Simulation summary

AlCo₆Ti₅ [Immm, #71]; DFT-r2SCAN; density 6.58 g/cc; energy relative to competing phases 9 meV atom⁻¹; cohesive energy 5.08 eV atom⁻¹; total density of states (TDOS) at E_F 0.42 per eV per atom
Bi2TiO5 [Cmc21]; r2SCAN+rVV10; density 7.54 g/cc; energy relative to competing phases 32 meV atom⁻¹; cohesive energy 5.15 eV atom⁻¹
Al₁₉Rh₆ [C2/m, #12]; DFT-r2SCAN; density 4.79 g/cc; energy relative to competing phases 16 meV atom⁻¹; cohesive energy 4.69 eV atom⁻¹; total density of states (TDOS) at E_F 0.21 per eV per atom
MgMo₂O₄ [F4̄3m, #216], ISPIN = 1; r2SCAN+U; density 5.95 g/cc
Co₅MgSc₁₂ [Immm, #71]; DFT-r2SCAN; density 4.01 g/cc; energy relative to competing phases 48 meV atom⁻¹; cohesive energy 4.23 eV atom⁻¹; total density of states (TDOS) at E_F 0.82 per eV per atom
InTe₃Y [Ama2, #40]; r2SCAN+rVV10; density 5.14 g/cc; energy relative to competing phases 39 meV atom⁻¹; cohesive energy 3.89 eV atom⁻¹
zinc fluorogermanate [R3̄, #148]; DFT-r2SCAN; density 4.44 g/cc; energy relative to competing phases -99 meV atom⁻¹; cohesive energy 3.98 eV atom⁻¹
BaSc2Bi2O [P4/mmm]; DFT-r2SCAN; density 6.98 g/cc; energy relative to competing phases 38 meV atom⁻¹; cohesive energy 4.67 eV atom⁻¹; total density of states (TDOS) at E_F 0.14 per eV per atom
Hg7Cd24MoTe32 [P-42m]; r2SCAN+rVV10; density 6.22 g/cc; energy relative to competing phases 46 meV atom⁻¹; cohesive energy 2.31 eV atom⁻¹; total density of states (TDOS) at E_F 0.00 per eV per atom
ferroelectric lithium metatantalate [R3c, #161]; r2SCAN+rVV10; density 7.53 g/cc; energy relative to competing phases -38 meV atom⁻¹; cohesive energy 6.68 eV atom⁻¹; vs expt.: density = 7.46 g/cm³ (trigonal (3m), single crystal)
Al₁₈Co₈MgMn₉ [C2/m, #12]; DFT-r2SCAN; density 5.33 g/cc; energy relative to competing phases 57 meV atom⁻¹; cohesive energy 4.05 eV atom⁻¹; total density of states (TDOS) at E_F 0.42 per eV per atom
Ir₈La₁₆Ni₇O₄₈Y [P1̄, #2]; r2SCAN+U; density 8.26 g/cc; energy relative to competing phases 12 meV atom⁻¹; total density of states (TDOS) at E_F 0.15 per eV per atom
Al₂NSc₄ [Cmmm, #65]; r2SCAN+rVV10; density 3.30 g/cc; cohesive energy 5.10 eV atom⁻¹; total density of states (TDOS) at E_F 0.644 per eV per atom
PSi₃₁Y₁₆ [Fmm2, #42]; DFT-PBEsol; density 4.29 g/cc; total density of states (TDOS) at E_F 0.47 per eV per atom
Ga₂Ru [Fddd, #70]; DFT-r2SCAN; density 9.51 g/cc; energy relative to competing phases -66 meV atom⁻¹; cohesive energy 4.43 eV atom⁻¹
CrNb3S6 [P6322]; DFT-r2SCAN; density 4.91 g/cc; energy relative to competing phases -40 meV atom⁻¹; cohesive energy 5.37 eV atom⁻¹; total density of states (TDOS) at E_F 0.13 per eV per atom
Cu₅O₁₃Sc₅ [P1, #1]; DFT-r2SCAN; density 4.69 g/cc; energy relative to competing phases 59 meV atom⁻¹; cohesive energy 5.70 eV atom⁻¹
gadolinium scandium oxide [Ibca, #73]; DFT-r2SCAN; density 6.03 g/cc; energy relative to competing phases 63 meV atom⁻¹; cohesive energy 7.05 eV atom⁻¹; vs expt.: GdScO3 (perovskite, Pnma): density = 6.638 g/cm³ (from unit-cell volume)
stannous phosphite [Cc, #9]; DFT-r2SCAN; density 3.66 g/cc; energy relative to competing phases 1 meV atom⁻¹; cohesive energy 4.53 eV atom⁻¹
Al₆NZr₁₀ [P3̄1m, #162], ISPIN = 1; DFT-r2SCAN; density 5.23 g/cc; cohesive energy 5.05 eV atom⁻¹; total density of states (TDOS) at E_F 0.858 per eV per atom
gold diantimonide [C2/c, #15]; DFT-r2SCAN; density 8.81 g/cc; cohesive energy 2.88 eV atom⁻¹; total density of states (TDOS) at E_F 0.33 per eV per atom; vs expt.: AuSb2 (cubic, Pa-3): density = 9.98 g/cm³
As₂CuEr [P4/nmm, #129]; DFT-r2SCAN; density 8.66 g/cc; energy relative to competing phases -20 meV atom⁻¹; total density of states (TDOS) at E_F 0.19 per eV per atom
BaSrInNbO6 [F-43m]; DFT-r2SCAN; density 6.27 g/cc; energy relative to competing phases 23 meV atom⁻¹; cohesive energy 5.85 eV atom⁻¹
Li2ZnGe3 [P3m1]; DFT-r2SCAN; density 4.84 g/cc; energy relative to competing phases 38 meV atom⁻¹; cohesive energy 2.93 eV atom⁻¹; total density of states (TDOS) at E_F 0.16 per eV per atom